Calculated properties

| Formula | Case | Theory | Remark | Result |
|---|---|---|---|---|
| a rearranged form of bare monoclinic ZrO2(001), after replacing 8.4 O per nm² by 2 F each | 1.07 nm² cell | r2SCAN+rVV10 | a rebuilt layer, which a real surface needn't reach; from a provisional projection | mean F-Zr ICOHP for added F bonded to 2 Zr -3.92 eV; mean ICOBI per F–Zr bond, added F with 2 Zr neighbors 0.42 |
| bare InP (110) substrate | Si atom (in H2ISi; bonded to 2 H and I, and to P of the surface) of reacted SiH2I2 (split into H2ISi (on In and P) and I (on In)), adsorbate coverage of 0.68 per nm² | PBEsol ΔSCF on r2SCAN+rVV10 geometries | its lab check passed, but had no case like this; other products may be lower | Si 2p3/2 BE (vs. E_vac of the adsorbate-free surface, one-point calibration to experiment) 106.12 eV |